Computed values

## ZrGe<sub>2</sub>O<sub>6</sub> in P-31m
GW (G0W0 from r2SCAN) results
calculated minimum direct band gap: 5.829 eV

## BeZn<sub>2</sub>STe<sub>2</sub> in P6<sub>3</sub>mc, +3% isotropic strain within the (11-20) plane
PBEsol+D3(BJ) results
average volume per atom: 23.2 Å³/atom

## Rb5AuO2Te in P4/mmm
HISS results
lowest optical phonon frequency at Γ (imaginary shown as negative): 46.01 cm-1

## Mo<sub>2</sub>SiP in P4mm
r2SCAN results
bulk resistivity at room temperature: 16.8 μΩ-cm

## Sc<sub>3</sub>AlN in Cmmm
MACE-MPA-0 (machine-learned potential) results
heat of formation: -1.02 eV/atom

## In4Al2AsSb5 in P3m1, +2% biaxial strain in the (0001) plane
HSE06 results
calculated E<sub>g</sub>: 0.27 eV

## NaPdO<sub>6</sub>Br in P312
evGW0@PBEsol results
calculated E<sub>g</sub>: 3.28 eV

## ScCu<sub>2</sub>In in Fm-3m, fixed GdCu<sub>2</sub>In cell
HSE12s results
DOS near E<sub>F</sub> (about ±0.2 eV): 0.324 states/eV per atom
average band velocity magnitude at E<sub>F</sub>: 7.228 10⁵ m/s

## Mg<sub>6</sub>ZnO<sub>7</sub> in I4/mmm, +2.4% isotropic strain within the (110) plane
r2SCAN results
lattice constant a: 2.989 Å
lattice parameter c: 30.16 Å
ρ: 3.986 g/cm3
mean distance to the closest neighbouring atom: 2.072 Å
shortest Zn–neighbor distance in the first coordination shell: 2.072 Å
first-shell Zn bond distance (max.): 2.191 Å

## B2 PdLi
MS2 results
DOS near E<sub>F</sub> (about ±0.2 eV): 0.381 states/eV per atom
average band velocity magnitude at E<sub>F</sub>: 7.416 10⁵ m/s

## Ca<sub>2</sub>RuRhGe<sub>2</sub> in P-4m2, fixed Sr<sub>2</sub>RuRhGe<sub>2</sub> cell
revTPSS results
DOS near E<sub>F</sub> (about ±0.2 eV): 0.586 states/eV per atom

## Hf3Zr in Cmmm
PET-OMat-S (machine-learned potential) results
average volume per atom: 22.6 Å³/atom